At the PBE+D3(BJ) level, trigonal GaAlN2 (#156) (-1.5% biaxial strain in the (0001) plane) shows a theoretical smallest valence-to-conduction band gap at the same k-point of 2.976 eV.